Simulation summary

## As₇CrCu₂₀O₄₀ [P1]
r²SCAN+U results
formation energy: -1.09 eV atom⁻¹

## InN₂Ti₃ [P6₃/mmc], face: (0 0 1)
DFT-r2SCAN results
Wulff-averaged surface energy: 1.70 J m-2
fractional area of the dominant set of symmetry-equivalent faces on the Wulff polyhedron: 40 %
flatness of the Wulff polyhedron: 1
elongation of the equilibrium morphology: 1.19
sphericity of the Wulff shape: 0.93
formation energy at a particle size of 5 nm: -1.272 eV atom⁻¹

## IrGa4Al [I4/mcm], compare: elements
DFT (LDA) results
calculated Eg (LDA): 0.00 eV

## calcium pyroantimonate (Ca₂Sb₂O₇) [Imma], (110) surface
DFT-r2SCAN results
semilocal EA: 4.37 eV
ionisation energy I at the semilocal level: 7.18 eV

## BaPd₂SbSn [P2₁/m]
DFT-r2SCAN results
formation energy: -0.83 eV atom⁻¹

## Al₃C₅Hf₃ [P6₃/mmc], dilute H solute
DFT-r2SCAN results
C-site substitutional solution enthalpy of H: 1.43 eV
C-site substitutional solution enthalpy of H at solute saturation: 1.70 eV
ΔV per H-for-C substitution: -0.7 Å3

## HgLi₂O₄Si [I4̄2m]
DFT-HSE06 results
calculated smallest direct band-gap energy Eg,dir: 3.79 eV

## CuMo₃Nb₈O₃₂ [P1], (11̄0) surface
DFT-r2SCAN results
remark: may be polar
surface energy γ: 0.58 J m-2

## Ni3Ir2 [R-3m]
r²SCAN, from the Fermi surface results
⟨ωp⟩: 6.36 eV

## Cd5Te4S [Imm2]
DD-r²SCANH with spin-orbit coupling results
calculated Eg: 1.49 eV

## TbMg4O(BO3)3 [Cm]
DFT-HSE06 results
remark: 4f levels left out
calculated smallest direct band-gap energy Eg,dir: 5.89 eV

## Sn2O3 [R-3], Nb on Sn's site
the study of a defect in HSE06 (with r²SCAN+rVV10's lattice and size correction) results
EC − ED (HSE06): 1.58 eV
HSE06 defect acceptor level above the VBM: 2.82 eV
HSE06 ionization energy of the deepest defect level, measured from the nearer band edge: 1.58 eV

## Cu₂GeHgSeTe₃ [Cm], (221) surface
r²SCAN+rVV10 results
surface energy γ: 0.47 J m-2

## Sc2(SeO3)3 [P63/m]
DFT-r2SCAN results
net magnetic moment μ: 0.00 μ_B/atom

## Pt2MnSi [Pnma], (100) surface
DFT-r2SCAN results
workfunction: 3.92 eV

## silver orthothioantimonite (Ag₃SbS₃) [P2₁2₁2₁]
DFT-r2SCAN results
ρ_calc: 5.41 g/cm3
energy relative to competing phases: 15 meV per atom
cohesive energy Ec: 3.06 eV atom⁻¹
measured: Ag3SbS3 (trigonal, R3c): density = 5.76 g/cm³

## As₂NiZr₃ [Pnma], O at an interstitial site
DFT-r2SCAN results
O binding energy (one added atom): 4.73 eV
relaxation volume of one O interstitial: 5.9 Å3
change in the cell's net magnetic moment due to a single oxygen interstitial: 0.00 μ_B

## Al₁₁BiO₂₄Se₂Sr₈ [P4̄], (111) surface
DFT-r2SCAN results
remark: may be polar
surface energy γ: 1.12 J m-2

## Mg₃NiO₄ [Pm3̄m], gap: HSE06, wavelength: 589, thickness: 500
an independent-particle absorption spectrum (r²SCAN+U, shifted to HSE06's gap) results
calculated optical absorption edge minus bandgap: 0.40 eV
589 nm refractive index: 1.85
birefringence value (Δn) at λ = 589 nm: 0.000

## Cd3BeSe4 [I-42m]
r²SCAN+rVV10 results
shallow-donor binding energy in the hydrogenic effective-mass approximation: 21.0 meV
effective donor Bohr radius aD: 35.4 Å
static dielectric constant for point-charge screening: 9.7

## FSbSe₂Sr [P4/nmm], H at an interstitial site
the study of a defect (r²SCAN+rVV10, against HSE06's band edges) results
formation energy of the defect with the Fermi level at mid-gap, under growth conditions that favour it: 0.08 eV

## O₆Pd₃PtRb₂ [R3̄m]
GW (G0W0 from r²SCAN) results
calculated Eg: 2.59 eV

## Ir₃Th [R3̄m], (0001) surface
DFT-r2SCAN results
workfunction: 3.12 eV

## ZrN [P63/mmc]
DFT-PBEsol results
shear modulus G: 175 GPa
elastic modulus: 431 GPa
measured: ZrN (fcc, Fm-3m): Young's modulus = 510 GPa; ZrN (rock salt, Fm-3m): shear modulus = 153 GPa (average shear modulus)